Calculated properties

ωB97M-V//ωB97X-D3(BJ) predicts that gaseous Cr(CO)4(SMe2) (name: tetracarbonyl(dimethyl sulfide)chromium) has an energy change of the anion on relaxation from the neutral geometry of -0.17 eV.

ωB97M-V//ωB97X-D3(BJ) gives gaseous Ru(CO)3(NCMe) (name: (acetonitrile)tricarbonylruthenium) a change in anion energy upon optimization from the neutral structure (anion rearranges) of -0.63 eV.

ωB97M-V//ωB97X-D3(BJ) predicts that gaseous MoCl(NCMe) (name: (acetonitrile)chloromolybdenum) (remark: a ground state's spin is unsure) has a change in anion energy upon optimization from the neutral structure (anion rearranges) of -1.15 eV.

ωB97M-V//ωB97X-D3(BJ) predicts that gaseous Co(acac)(CO) (name: (acetylacetonato)(carbonyl)cobalt) (remark: spin-contaminated) has an energy change of the anion on relaxation from the neutral geometry of -0.26 eV.

ωB97M-V//ωB97X-D3(BJ) predicts that gaseous Co(CO)(NO)(CNMe) (name: carbonyl(methyl isocyanide)(nitrosyl)cobalt) (remark: spin-contaminated) has an energy change of the anion on relaxation from the neutral geometry of -0.59 eV.